First-principles data

crystal; case; theory; remark; result
native copper oxide modeled as Cu2O(100) with 5.6 bridging OH nm⁻²; reaction O-H* + WF6 → O-WF5* + HF, 1.43 nm² cell, gas at 10 Pa; transition-state theory on HSE06-D3(BJ)//r²SCAN+rVV10; r2SCAN+rVV10 missed its lab check on sticking probabilities; "log10 of the site-normalized net reaction rate in s⁻¹ at 150 °C, with competing channels neglected -0.9; log10 of the site-normalized net reaction rate in s⁻¹ at 250 °C, with competing channels neglected -0.7; log10 of the site-normalized net reaction rate in s⁻¹ at 350 °C, with competing channels neglected -0.6; log10 of the site-normalized net reaction rate in s⁻¹ at 450 °C, with competing channels neglected -0.5"
silicon (100) surface, 2×1 dimer reconstruction, with one chlorine atom on each dimer atom; reaction aniline → NHPh* + H* (by N-H scission, opening one of the surface's Si-Si bonds), 1.18 nm² cell, gas at 10 Pa; transition-state theory on r²SCAN+rVV10; "this method missed its lab check on sticking probabilities; the product can fall back, so it assumes a further step that takes 1 s; with estimated vibrations"; "log10 of the site-normalized net reaction rate in s⁻¹ at 150 °C, with competing channels neglected -15.9; log10 of the site-normalized net reaction rate in s⁻¹ at 250 °C, with competing channels neglected -15.6; log10 of the site-normalized net reaction rate in s⁻¹ at 350 °C, with competing channels neglected -15.3; log10 of the site-normalized net reaction rate in s⁻¹ at 450 °C, with competing channels neglected -15.2"
amorphous SiO2 with 4.1×10¹⁴ OH/cm²; "reaction Ru(tmm)(CO)3 → Ru(tmm)(CO)2* + CO (Ru(tmm)(CO)3 = tricarbonyl(trimethylenemethane)ruthenium) at a full inhibitor layer of butyltrihydroxysilane (bound by Si(nBu)(OH)3 + H* → SiC4H11O2* + H2O; 2.8 per nm²), 1.45 nm² cell, gas at 10 Pa"; transition-state theory on rev-vdW-DF2//r²SCAN+rVV10; "not checked against measurements; from a constrained structure, not a true saddle; one patch of a glass that a learned potential made; the final products' energy is unknown; the slab has a lower form; with estimated vibrations"; "log10 of the site-normalized net reaction rate in s⁻¹ at 150 °C, with competing channels neglected -37.8; log10 of the site-normalized net reaction rate in s⁻¹ at 250 °C, with competing channels neglected -30.9; log10 of the site-normalized net reaction rate in s⁻¹ at 350 °C, with competing channels neglected -26.2"
TiN(100) (clean surface); "reaction Mo(PhEt)2 → Mo(PhEt)* + PhEt* (Mo(PhEt)2 = bis(ethylbenzene)molybdenum) at a full inhibitor layer of acetylacetone (enol) (bound by Hacac → C5H7O2* + ½ H2; 3.4 per nm²), less one molecule per cell,, 1.78 nm² cell, gas at 10 Pa"; transition-state theory on optB88-vdW//r²SCAN+rVV10; "not checked against measurements; from a constrained structure, not a true saddle; its electronic state is in doubt; the final products' energy is unknown; with estimated vibrations"; "log10 of the site-normalized net reaction rate in s⁻¹ at 150 °C, with competing channels neglected -55.4; log10 of the site-normalized net reaction rate in s⁻¹ at 250 °C, with competing channels neglected -45.1; log10 of the site-normalized net reaction rate in s⁻¹ at 350 °C, with competing channels neglected -38.2"